Calculated properties

| Compound | Symmetry | Functional | Remark | Result |
|---|---|---|---|---|
| Pt4Te3SSe4 | Cm | LDA | doubtful: it includes the strain energy of another functional's geometry | energy of mixing from PtSSe and PtTeSe in the P2/m structure 16.36 meV/atom |
| IrMoTa2 | P4/mmm | HSE06 | - | elastic constant C13 180.3 GPa; elastic constant C33 470.6 GPa; elastic constant C44 99.98 GPa; Poisson's ratio (Hill average) 0.349; longitudinal speed of sound in a polycrystal 4.874 km/s; transverse speed of sound in a polycrystal 2.347 km/s |
| AlBAsSb | Pmm2 | BEEF-vdW | - | formation energy 0.18 eV/atom |
| AlCu2Ba | R-3m | HSEsol | without LO-TO splitting | highest zone-center phonon frequency 310 cm-1 |